formula; system; method; remark; F 1s BE shift (reference: F attached to W in WF6 vapor) [eV]; initial-state term of ΔE_B(F 1s) relative to F attached to W in WF6 gas [eV]; final-state term of ΔBE(F 1s) vs. gas-phase WF6 (reference F bonded to W) [eV]
HfO2(-111) (monoclinic, clean surface); "F atom (in F4W; bonded to W; F-W 1.84 Å) of the adsorbed product of the step WF5* → WF4* + F* (earlier: WF6 dissociates at its bond to F), adsorption density 0.76 nm⁻²"; r²SCAN ΔSCF on r²SCAN+rVV10 geometries; "not checked against measurements; the product may have lower forms"; -2.31; -1.05; -1.26